Simulation summary

amorphous InGaZnO4 of low density (5.24 g/cm³), O atom (bonded to 2 In, 1 Ga and 1 Zn at 1.90 to 2.26 Å), defect-free, quenched sample 5 by HSE06 on r²SCAN geometries (remark: such values missed their lab check; a learned potential made the glass) => ¹⁷O quadrupole coupling C_Q (eQV_zz/h) -2.27 MHz